Simulation summary

| compound | case | method | remark | X-ray absorption cross-section σ at O K-edge peak 1 of 3 [Mb] | O K-edge absorption cross section at the 2nd of 3 peaks [Mb] | oxygen K-edge X-ray absorption cross section at peak 3 of 3 [Mb] |
|---|---|---|---|---|---|---|
| amorphous form of InGaZnO₄ | O atom (neighbours Ga at 1.93 Å (which has 4 O), In at 2.16 Å (5 O), In at 2.17 Å (6 O), In at 2.34 Å (6 O); 2.5 Å from the defect) at an O vacancy (charge 0; the missing O was bonded to 3 In and 1 Ga; nearest metals In at 1.8 Å, In at 2.0 Å, In at 2.2 Å, Ga at 2.4 Å and Ga at 3.3 Å), smeared by 1 eV, energy axis anchored to the peak position measured for ZnO | r2SCAN with a full core hole | not checked against measurements; a learned potential made the glass | 1.10 | 0.74 | 0.70 |